Crystal	Case	Functional	Remark	Excess energy over the perovskite form [meV per formula unit]
defect-pyrochlore PbSnO3	stress-free	LDA	not checked against measurements; the defect-pyrochlore cell's phonons weren't tested	328.1
4H-type NdAlO3	stress-free	PBEsol	not checked against measurements; the 4H hexagonal cell's phonons weren't tested	475.5
ilmenite-type SmAlO3	stress-free	LDA	not checked against measurements; the ilmenite-type cell's phonons weren't tested	1305.2
ilmenite phase of CaSnO3	stress-free	r²SCAN+rVV10	not checked against measurements; the ilmenite-type cell's phonons weren't tested	112.9